[DFT-r2SCAN] trigonal Al3 Li1 Ni2 in P-3m1: density = 4.69 g/cm³, energy above competing phases = 4 meV/atom, cohesive energy = 4.15 eV/atom, states at Fermi level = 0.25 per eV per atom
[r2SCAN+rVV10] monoclinic Br1 C4 I3 Y4 in Cm: net magnetic moment = 0.00 μB/atom
[DFT-r2SCAN] tetragonal F2 Mg1 O2 Sr2 in I4/mmm: density = 4.46 g/cm³, energy above competing phases = 100 meV/atom
[DFT-PBEsol] LaGa2Al2 in I4/mmm: ratio of the highest to the lowest resistivity by direction = 1.58, phonon-limited resistivity at 300 K along the best direction = 13.66 μΩ cm, resistivity at 300 K of a square wire 8 nm wide = 25.8 μΩ cm, product of density and phonon-limited resistivity at 300 K = 98.5 μΩ cm g/cm³
[DFT-r2SCAN] trigonal Cu1 In1 Se2 in P3m1, spin-restricted: density = 6.26 g/cm³, cohesive energy = 3.29 eV/atom, states at Fermi level = 0.051 per eV per atom; vs experiment: Cu1 In1 Se2 (I-42d): cohesive energy 3.239 eV per atom (heat of atomization); Cu1 In1 Se2 (chalcopyrite, I-42d): density 5.77 g/cm³
[DFT-HSE06] orthorhombic Ba1 F1 O3 V1 in Pnma: calculated band gap = 4.55 eV
[r2SCAN+rVV10] tetragonal Ag1 Ba1 Cl1 Te1 in P4/nmm: density = 5.92 g/cm³, energy above competing phases = 2 meV/atom, cohesive energy = 4.01 eV/atom
[DFT-r2SCAN] ThNBr in P4/nmm: largest Brillouin figure n⁷p²/ρv = 872 10⁻⁹ m² s/kg, change of the mean refractive index with pressure = 117.86 10⁻³ per GPa, largest stress-optic coefficient = 130.05 per TPa, largest acousto-optic figure of merit for longitudinal sound = 1045.86 10⁻¹⁵ s³/kg